DFT results

compound, symmetry, case, functional, result
MgRh4Al3, P4/mmm, "neutral He_i defect, 32 atoms per supercell", LDA, density of states N(E) averaged over approximately EF ± 0.4 eV 0.204 states/eV per atom
Mn4LiCo7Si4, Amm2, middle pair, PBEsol, density of states N(E) averaged over approximately EF ± 0.4 eV 0.375 states/eV per atom; electron spin polarization in an energy window around EF 74.17 %; total spin magnetic moment of the cell 36 Bohr magnetons; maximum local spin moment 2.963 Bohr magnetons; defect pairing energy (negative when pairing is favourable) -0.047 eV
Ti2Al, I4/mmm, "neutral H_i defect, 27 atoms per supercell", HISS, density of states N(E) averaged over approximately EF ± 0.4 eV 0.540 states/eV per atom
Fe6Co4PdNi, P2/m, -, r2SCAN, density of states N(E) averaged over approximately EF ± 0.4 eV 0.672 states/eV per atom; electron spin polarization in an energy window around EF -62.51 %; maximum local spin moment 3.106 Bohr magnetons
Hf4Zr3C2N5, I4mm, "P substituting for N (site 5 of 5), 10% P", r2SCAN, density of states N(E) averaged over approximately EF ± 0.4 eV 0.269 states/eV per atom
MnSn2, I4/mcm, "Y_Sn defect, 1 out of 16", HSE03, density of states N(E) averaged over approximately EF ± 0.4 eV 0.458 states/eV per atom; electron spin polarization in an energy window around EF -16.61 %; total spin magnetic moment of the cell 32.04 Bohr magnetons; maximum local spin moment 4.326 Bohr magnetons
FeRh2S4, I41/amd, -, WC, density of states N(E) averaged over approximately EF ± 0.4 eV 0.563 states/eV per atom
TiW5Cu2, P-4m2, -, HSE12s, density of states N(E) averaged over approximately EF ± 0.4 eV 0.793 states/eV per atom
Sn3Te4, R-3m, -, HSE06, density of states N(E) averaged over approximately EF ± 0.4 eV 0.460 states/eV per atom
A15 Mo3Ge, -, "Al_Ge defect, 25% Al doping", WC, density of states N(E) averaged over approximately EF ± 0.4 eV 0.505 states/eV per atom
Ti2CoCu3Al2, Pm, -, r²SCAN+rVV10+SOC, density of states N(E) averaged over approximately EF ± 0.4 eV 0.642 states/eV per atom
ordered Pt2AgSe3.5S0.5, C2, two solute atoms near each other, HSE06, density of states N(E) averaged over approximately EF ± 0.4 eV 0.421 states/eV per atom
Ni3In, Pm-3m, "Cd_In defect, 1 out of 8", PBEsol, density of states N(E) averaged over approximately EF ± 0.4 eV 1.183 states/eV per atom; electron spin polarization in an energy window around EF -28.40 %; total spin magnetic moment of the cell 5.889 Bohr magnetons; maximum local spin moment 0.267 Bohr magnetons
Y8C3NSe4, R-3m, "Zr substituting for Y (next to 2 C and 1 N), 12.5% Zr", HSE06, density of states N(E) averaged over approximately EF ± 0.4 eV 0.222 states/eV per atom
Ti6PtAu, Pm-3, "Pd substituting for Au, 1 in 4", SG4, density of states N(E) averaged over approximately EF ± 0.4 eV 1.218 states/eV per atom
MoPt12In3, P4/mmm, -, SCAN+rVV10, density of states N(E) averaged over approximately EF ± 0.4 eV 0.566 states/eV per atom